First-principles data

Formula	Symmetry	Case	Method	Remark	Result
oxygen vacancy (V_O) close to the interface between amorphous SiO₂ and amorphous InGaZnO₄ (model 2)	-	1.2 Å into the amorphous InGaZnO4 from interface 1, total charge 0, reaction: the O vacancy + H2 → 2 H on its cations	HISS	one path at one site in one model; an end point may not be fully relaxed; the products have a lower arrangement; not checked against measurements	relative energy of the final state (zero: separated neutral site and H₂ gas molecule) 0.15 eV
NiAl	Pm-3m	cleavage on the (111) plane, cut between atomic planes 0.83 Å apart, with Ni outermost on one side and Al on the other	DFT (r2SCAN)	-	decohesion stress at 1.4 Å opening without atomic relaxation 18.2 GPa; decohesion stress at 1.9 Å opening without atomic relaxation 11.0 GPa; decohesion stress at 2.6 Å opening without atomic relaxation 4.66 GPa; decohesion stress at 3.6 Å opening without atomic relaxation 1.23 GPa